Computed values

DFT (r2SCAN) run on F2TlV (R-3m, rhombohedral), (11-20) surface plane, 9.8 Å thin film finished: work function φ = 3.0 eV
MS0 run on Bi2SbTe (R-3m, rhombohedral), (10-10) surface plane, 8.0 Å thin film finished: work function φ = 4.4 eV
DFT (PBEsol) run on BiNb5 (Cmmm, orthorhombic), (100) surface plane, 6.9 Å thin film finished: work function φ = 4.5 eV
v2-sregTM run on Pt3Ni2Au (P4/mmm), (110) surface, 5.8 Å film (remark: doubtful) finished: work function φ = 5.4 eV
HISS run on Ge6MgNi6 (P6/mmm, hexagonal), (10-11) surface plane, 3.8 Å thin film finished: work function φ = 4.7 eV
TM run on Pt (P63/mmc, hexagonal), (10-10) surface plane, 9.5 Å thin film finished: work function φ = 5.5 eV; vs experimental value: Pt (Fm-3m): work function = 5.36 eV (average over surfaces)
DFT (r2SCAN) run on γ-Ni, (001) surface plane, 12.1 Å thin film finished: work function φ = 5.0 eV; vs experimental value: work function = 5.22 eV ((001) face)
DFT (LDA) run on Sb2ScY (P-3m1, trigonal), (11-20) surface plane, 12.6 Å thin film finished: work function φ = 4.2 eV